Calculated properties

TiHf₂Se₆ in C2/m, #12 by rev-vdW-DF2 => average DOS within approximately ±0.2 eV of the Fermi level 0.153 states/eV per atom
C₁₀H₆S₂ in P1̄, #2 by r2SCAN+D3(BJ) => lowest zone-center optical phonon frequency (negative if imaginary) 36.29 cm⁻¹
Co₅Y₂P₂ in P4/mmm, #123 by HSE (remark: doubtful: it relaxed to a cell whose proportions differ from the given one's by over 8%) => total magnetic moment per atom 0.7 μB/atom
BiN2F5 in Immm, +3% biaxial strain in the (100) plane by LDA => calculated E_g 2.5 eV
Au₂Nb₅ in I4/mmm, #139 by WC => average DOS within approximately ±0.2 eV of the Fermi level 0.970 states/eV per atom
Ni₇PdPtMn₃ in Pmmm, #47, at 6 GPa by PBEsol+DMFT => maximum dynamically screened moment of a d shell in the paramagnetic state 3.507 μB, largest unscreened (instantaneous) d-shell local moment 3.678 μB
InFe₄Ti in F4̄3m, #216 by GGA-PBEsol (remark: doubtful) => cell volume per atom 13 Å^3/atom
BeZnSeTe in R3m by HSE => calculated E_g 2.4 eV
Pd₄B in R3̄m, #166 by GGA-PBEsol => cell volume per atom 13 Å^3/atom
PdAg₂Sr in Cmcm, #63 by HSE => calculated E_g 0.0 eV
AuNaTe₂ in C2/m, #12, +2% biaxial strain in the (001) plane by PET-OMat-S (machine-learned potential) => cell volume per atom 34 Å^3/atom
PdCoCaGe₂ in I4̄m2, #119 by GGA-PBEsol => average DOS within approximately ±0.2 eV of the Fermi level 0.597 states/eV per atom, spin polarisation in the vicinity of the Fermi level 10.30 %, Hill-averaged shear modulus G_H 44.77 GPa, polycrystalline Young's modulus (Hill) 116.6 GPa, C11 147.4 GPa, C12 51.71 GPa
Mg8TiSi3Se16 in Pm by WC (remark: doubtful: it includes the strain energy of another functional's geometry) => formation energy per atom -1.0 eV atom⁻¹
Mn₅Sc₄Y in P4/mmm, #123 by GGA-PBEsol => total magnetic moment per atom 1.1 μB/atom
C₅H₃I₂N in Fmm2, #42, -0.75% uniaxial strain along [100] by HSE06+D3 => maximum first-shell C–neighbour separation r_max 1.386 angstrom, mean transverse normal strain 0.044 %
C₆H₅N₃OS in P2₁, #4, at 2 GPa by r2SCAN+D3(BJ) => unit-cell edge length a 7.609 angstrom, unit-cell parameter b 3.516 angstrom, lattice constant c 11.17 angstrom, density ρ 1.875 g/cm³, average nearest-neighbor distance 1.218 angstrom, distance from sulfur to the closest atom in its first coordination shell 1.630 angstrom
CrNaS₂ in P3̄m1, #164 by PET-OMat-S (machine-learned potential) => Hill-averaged shear modulus G_H 34.85 GPa, polycrystalline Young's modulus (Hill) 87.19 GPa, C11 119.8 GPa, C12 35.12 GPa, C13 28.24 GPa, C33 104.3 GPa
Ru₃MnTi₂ in P4/mmm, #123 by WC => formation energy per atom -0.4 eV atom⁻¹
Zr6RuGa2 in P-62m by OFR2 => formation energy per atom -0.5 eV atom⁻¹
KO₃I in P2₁/m, #11 by LDA => calculated E_g 2.9 eV; vs lab value: KO3I (P1): optical gap 4.02 eV (single crystal, 298 K, optical absorption edge)
SnBrI in Pnma, #62, +0.5% biaxial strain in the (001) plane by r2SCAN+rVV10 => cell volume per atom 34 Å^3/atom
InSn₃N in Pm3̄m, #221 by PET-OMAD-S (machine-learned potential) => longitudinal sound velocity v_l (polycrystalline) 3.065 km/s, transverse sound velocity v_t of the polycrystalline aggregate 0.685 km/s, θ_D^el 83.30 K
Pb₄Au₂La₃ in C2/m, #12 by HSE => formation energy per atom -0.7 eV atom⁻¹
MgZn₂Au₈ in C2/m, #12 by PET-MAD-S 1.6 (machine-learned potential) (remark: without LO-TO splitting) => highest phonon wavenumber at q = 0 (without LO–TO splitting) 229 cm⁻¹